Calculations on a neutral Ca-on-Ir antisite in Ca2TiIr3 [P63/mmc] (36-atom cell, from the pure elements) with r2SCAN+SOC (remark: doubtful: it includes the strain energy of another functional's geometry) yield a formation energy of 2.8 eV.
With DFT-HSE06, we obtain for S(Se)× (site 2 of 2) in ordered PbS₀.₄Se₀.₄Te₀.₂ [Cm] (30-atom supercell) a calculated largest gap near E_F of 0.989 eV and a calculated E_gap (HOMO-LUMO) of 0.989 eV.